Computed values

CdSe (#194), started as C2/m by DFT (LDA) (remark: doubtful: it includes the strain energy of another functional's geometry) → energy per atom referenced to the NiAs-type structure -15.97 meV per atom
zinc blende SnTe by OFR2 (remark: doubtful: it includes the strain energy of another functional's geometry) → energy per atom referenced to the NiAs-type structure 287.9 meV per atom